DFT results

SnS2 in P-3m1, 1T polytype, in tension along [2-1-10], other stresses relaxed by rev-vdW-DF2 => true tensile stress at 1% strain 1.05 GPa, true tensile stress at 2.5% strain 2.46 GPa, true tensile stress at 5% strain 4.46 GPa, true tensile stress at 7.5% strain 6.05 GPa, true tensile stress at 10% strain 7.30 GPa, true tensile stress at 12.5% strain 8.28 GPa
Ru in P63/mmc, ordered alloy with Cr on 1 of 16 Ru sites, neutral Ru15Cr cell of symmetry P-6m2, in tension along [0001], other stresses relaxed by r²SCAN => true tensile stress at 1% strain 5.29 GPa, true tensile stress at 2.5% strain 12.7 GPa, true tensile stress at 5% strain 23.6 GPa, true tensile stress at 7.5% strain 32.4 GPa, true tensile stress at 10% strain 36.8 GPa, true tensile stress at 12.5% strain 37.0 GPa